SiC (space group P63mc), Si-site Al impurity at the basal 90° Shockley partial dislocation with C core, 4H polytype, Burgers vector 1/3⟨1-100⟩, line along ⟨11-20⟩, glide plane (0001), core structure: glide set, with the single-period reconstruction, one defect per 12.3 Å of line
functional: DFT-r2SCAN
shortest interatomic distance from Al in the bulk crystal (charge state -1): 1.97 angstrom
Lowdin charge of Al, bulk defect in charge state -1: 0.83 e